{"compound": "wurtzite GaN", "space_group": "P6₃mc", "system": "antimony atom occupying a gallium lattice site, in its lowest form at each charge", "method": "HSE", "remark": "not checked against measurements", "donor level (0/+) above Ev [eV]": 2.75, "pressure coefficient of the (+1/0) charge transition level with respect to the valence band edge [meV/GPa]": 8, "pressure coefficient of the energy separation from the (+1/0) level up to the CBM [meV/GPa]": 31}
{"compound": "the reaction SiBrCH3* → CH3* + SiBr* on Si-terminated tetragonal WSi2(112)", "method": "harmonic transition-state theory on rev-vdW-DF2", "remark": "this method missed its lab check on barriers; a much lower path may exist", "log10 of the forward rate constant in s⁻¹ at 200 °C": -1.1, "log10 of the forward rate constant in s⁻¹ at 300 °C": 1.3, "log10 of the forward rate constant in s⁻¹ at 400 °C": 3.0, "log10 of the reverse rate constant in s⁻¹ at 300 °C, per site at unit coverages": 0.0}
{"compound": "amorphous In-Ga-Zn oxide (In:Ga:Zn = 10:1:1)", "system": "O atom (bonded to 3 In and 1 Zn; 3.75 Å from the defect) at interstitial H (charge -1; as a hydroxyl; nearest metals In at 2.6 Å, In at 2.7 Å, In at 2.7 Å, In at 2.8 Å and In at 2.9 Å)", "method": "r²SCAN", "remark": "not checked against measurements; a learned potential made the glass; it may ionize in a larger cell; metals trap two of the electrons, and in HSE06 such forms are almost never as stable as charge +1; without the cell's charged background, about 0.2 eV higher per unit of positive charge; with the core hole its sign may differ", "initial-state chemical shift of the O 1s binding energy from its mean in the defect-free film [eV]": -0.01, "initial-state ΔBE(O 1s) vs. the same atom without the defect [eV]": -0.18}
{"compound": "clean C54-TiSi₂(001)", "system": "surface Si atom (bonded to 3 Si and 4 Ti, and to C of the adsorbate; 0.1 Å above the adsorbate-free surface's top heavy atom) beside intact adsorbed acetone, coverage 0.64 per nm²", "method": "PBEsol ΔSCF on r2SCAN+rVV10 geometries", "remark": "its lab check passed, but had no case like this; the thin slab distorts; the surface is metastable, as it has a lower form", "Si 2p3/2 core-level binding energy (CLBE, Fermi-level reference, aligned to one measured peak) [eV]": 99.42, "ΔBE(Si 2p3/2) vs. the substrate peak [eV]": 0.26}
{"compound": "gaseous LuI", "system": "name: lutetium monoiodide", "method": "CCSD(T)//ωB97X-D3(BJ)", "remark": "not checked against measurements; includes a large, rough spin-orbit shift; more diffuse functions might bind the anion more", "adiabatic electron affinity EA_ad [eV]": 0.50}
{"compound": "hydroxylated m-ZrO₂(-111) surface (4.5 bridging OH/nm²)", "system": "reaction SiMe2(NMe2)2 → SiMe2(NMe2)* + NMe2* (SiMe2(NMe2)2 = bis(dimethylamino)dimethylsilane), 1.33 nm² cell, gas at 10 Pa", "method": "transition-state theory on rev-vdW-DF2//r2SCAN+rVV10", "remark": "this method missed its lab check on sticking probabilities; a lower path may exist; includes a rearrangement of the surface; the product can fall back, so it assumes a further step that takes 1 s; with estimated vibrations", "log10 of the net turnover frequency in s⁻¹ at 150 °C, neglecting competing reactions": -9.5, "log10 of the net turnover frequency in s⁻¹ at 250 °C, neglecting competing reactions": -8.5, "log10 of the net turnover frequency in s⁻¹ at 350 °C, neglecting competing reactions": -9.4, "log10 of the net turnover frequency in s⁻¹ at 450 °C, neglecting competing reactions": -10.4}
{"compound": "nitrogen ingress at the (110) face of rhodium", "system": "1.6 N atoms/nm², from its most stable site up to 2.15 Å deep to that 2.15 to 4.3 Å deep", "method": "RPBE on rescaled rev-vdW-DF2 geometries", "remark": "run without spin, though it may be magnetic", "overall electronic energy barrier (w/o ZPVE) [eV]": 2.14}
{"compound": "gaseous i-C3F7I⁺", "system": "doublet, cation of: heptafluoro-2-iodopropane", "method": "ωB97X-D3(BJ)", "maximum Hirshfeld net spin (α − β) at any one fluorine centre": 0.01, "minimum Hirshfeld spin population on any C atom": 0.00, "maximum Hirshfeld net spin (α − β) at any one carbon centre": 0.01, "Hirshfeld atomic spin population of iodine": 0.95}
{"compound": "non-crystalline In–Ga–Zn oxide with [In]:[Ga]:[Zn] = 2:1:2", "system": "Ga atom (with a share of the trapped electrons; neighbours O at 1.86, 1.89 and 1.94 Å; nearest metal In at 2.69 Å; 1.48 Å from the defect) at an O vacancy holding one H (charge -1; as H on metal; the missing O was bonded to 1 In, 1 Ga and 2 Zn; nearest metals Ga at 1.5 Å, In at 1.9 Å, Zn at 2.2 Å, In at 3.0 Å and In at 3.6 Å)", "method": "LAK on r2SCAN geometries", "remark": "such values missed their lab check; a learned potential made the glass; metals trap two of the electrons, and in HSE06 such forms are almost never as stable as charge +1; the sign means little, as η is near 1", "nuclear quadrupole coupling constant C_Q of ⁷¹Ga [MHz]": -16.8, "electric-field-gradient (EFG) asymmetry η": 0.83}
{"compound": "Cl-terminated Si(001)-(2×1) stepped surface whose SB step edges are rebonded", "system": "reaction SiH4(g) + Cl* → H* + SiH3Cl(g) (exchange with a surface group; the two bonds swap partners) at a surface Si atom that is rebonded to a step, 4.73 nm² cell", "method": "transition-state theory on ωB97M-V//r2SCAN+rVV10", "remark": "not checked against measurements", "log10 of the rate constant in s⁻¹ from the adsorbed state at 800 °C": 3.9}
{"compound": "the aqueous cleavage of the B-O bond of [B(OH)F2-OSiH3]⁻ (a cluster model of borosilicate glass) by acid hydrolysis with H3O⁺", "system": "3 further explicit waters, etchant at 1 mol/L, dissociative path", "method": "ωB97M-V/SMD//B3LYP-D4", "remark": "this method missed its lab check; rough, as its top isn't a saddle", "ΔE‡_elec(gas) contribution to ΔG‡ (25 °C) [kJ/mol]": -464.1, "implicit solvation contribution to the free energy barrier at 25 °C [kJ/mol]": 459.8, "zero-point component ΔE_ZPE of the Gibbs activation energy at 25 °C [kJ/mol]": 7.0, "thermal contribution to the activation enthalpy (excluding zero-point energy) at 25 °C [kJ/mol]": -0.3, "entropic barrier −TΔS‡ at 25 °C [kJ/mol]": 52.1}
{"compound": "α-TeO₂", "system": "fluorine atom occupying an oxygen lattice site", "method": "r2SCAN with HSE06 band edges", "remark": "such peaks were too low in GaN; this method missed its lab check on levels", "PL band maximum ħω_max for radiative capture of a VBM hole in charge state -1 [eV]": 1.79}
{"compound": "reaction cyclo[CH(SiCl)CHCHCHCH]* → cyclo[CH(Si)CHCHCHCH]* + Cl* on Ni/Si-terminated NiSi(010) (axes b < a < c)", "method": "harmonic transition-state theory on optB88-vdW//rev-vdW-DF2", "remark": "the same calculation in rev-vdW-DF2 missed its lab check on barriers; a lower minimum than the products' lies just after the saddle", "log10 of the reverse rate constant in s⁻¹ at 300 °C, per site at unit coverages": 12.5}
{"compound": "α-Al₂O₃", "space_group": "R-3c", "system": "nickel atom occupying an aluminum lattice site, in its lowest form at each charge", "method": "HSE", "remark": "not checked against measurements", "defect relaxation volume for q = 0 [Å³]": 1.3}
{"compound": "surface reaction Si(CH₃)(OC(CH₃)(CHC(CH₃)(O)))(ads) → SiOC(CH₃)(CHC(CH₃)(O))(ads) + CH₃(ads) on Mo(110)", "method": "rev-vdW-DF2", "remark": "this method missed its lab check", "activation energy from the adsorbed reactant [eV]": 1.20}
{"compound": "non-crystalline In-Zn oxide of metal composition In:Zn = 1:2", "system": "H atom (of a hydroxyl; nearest O at 0.989 and 1.83 Å; its O has Zn at 1.99 Å (which has 4 O), Zn at 2.13 Å (4 O), In at 2.29 Å (6 O)) at interstitial H (charge +1; as a hydroxyl; nearest metals Zn at 2.5 Å, Zn at 2.5 Å, In at 2.7 Å, In at 2.9 Å and Zn at 3.1 Å)", "method": "HSE06 on r2SCAN geometries", "remark": "such values missed their lab check, which had only other elements; a learned potential made the glass; includes a lasting rearrangement of the glass", "²H quadrupole coupling constant C_Q [MHz]": 0.224, "electric-field-gradient (EFG) asymmetry η": 0.05}
{"compound": "monoclinic HfO₂", "space_group": "P2₁/c", "system": "fluorine-nitrogen pair (F_O–Nᵢ), charge 0, at a 3-fold site of O, C1 symmetry, local vibrational mode: the only one, mainly a stretch of O-N", "method": "r²SCAN", "remark": "its lab check passed, but had no case like this", "Δω_harm (¹⁴N → ¹⁵N at the defect N) [cm^-1]": -17.7, "harmonic isotopic shift on replacing ¹⁶O with ¹⁸O at a site 1.50 Å from the defect's N [cm^-1]": -15.5}
{"compound": "one In-for-Si substitution 1.9 Å deep in TaSi₂(10-12) with Si termination", "method": "RPBE on rescaled rev-vdW-DF2 geometries", "remark": "the same calculation in rev-vdW-DF2 missed its lab check on pure metals", "substitutional incorporation energy (In source: gaseous InH₃ minus 3/2 H₂, Si sink: crystalline Si) [eV]": 0.65, "E_segr from a like site at 4.2 Å depth to this site (negative if exothermic) [eV]": 0.24}
{"compound": "TaN(10-11) surface reaction Ta(NH)Cl₂* → TaNCl₂* + H* (ε phase, N-terminated slab)", "method": "rev-vdW-DF2", "remark": "the barrier may be far too high, as the path may not begin at the reactant's lowest pose", "nitrogen-hydrogen distance in the activated complex (bond being broken) [angstrom]": 1.37, "transition-state imaginary-mode wavenumber with immobile slab atoms, sign dropped [cm^-1]": 1403, "net adsorbate charge at the transition state from Bader analysis [e]": -0.56, "ZPE correction to the forward barrier [eV]": -0.17}
{"compound": "α-cristobalite SiO₂(101) with 4.9 single Si-OH groups per nm²", "system": "reaction O-Si(OEt)3* → O-Si(OH)(OEt)2* + CH2=CH2 (alkene elimination; following O-H* + Si(OEt)4 → O-Si(OEt)3* + EtOH; the grafted Si is bonded to one O of the surface), 1.63 nm² cell", "method": "ωB97M-V//r2SCAN+rVV10", "remark": "not checked against measurements", "energy barrier [eV]": 2.42, "reverse reaction barrier relative to the adsorbed product state [eV]": 1.78}
{"compound": "transition state for formation of Ti(SiH₃)F₃ and HF from TiF₄ and SiH₄ by homogeneous vapor-phase silylation", "system": "singlet path", "method": "ωB97X-D3(BJ)", "breaking titanium–fluorine bond distance [angstrom]": 2.05, "Mayer bond order of the breaking Ti–F bond": 0.43, "breaking hydrogen–silicon bond distance [angstrom]": 1.90, "Mayer bond order of the breaking H–Si bond": 0.25, "Ti-Si distance (forming bond) [angstrom]": 2.72, "Mayer bond order of the developing titanium–silicon bond": 0.72}
{"compound": "the reaction CH3CO* → CH2CO* + H* on Ni(111)", "method": "r2SCAN+rVV10//rev-vdW-DF2", "remark": "not checked against measurements", "energy change of the surface reaction, each species adsorbed on its own [eV]": 0.08}
{"compound": "gas-phase reaction e + TaOBr → TaO + Br⁺ + 2e", "method": "PBE0-D3(BJ)//ωB97X-D3(BJ)", "remark": "not checked against measurements; a ground state's spin is unsure", "thermochemical onset at 0 K [eV]": 15.66}
{"compound": "isolated Li⁰–Ti⁰ atom pair", "system": "lowest electronic state found, relative to the separate atoms", "method": "scalar-relativistic PBE0", "remark": "not checked against measurements", "V(r = 0.3 Å) [eV]": 688.1, "V(r = 0.35 Å) [eV]": 474.1, "V(r = 0.4 Å) [eV]": 336.7, "V(r = 0.45 Å) [eV]": 246.7, "V(r = 0.5 Å) [eV]": 186.2, "V(r = 0.6 Å) [eV]": 113.6}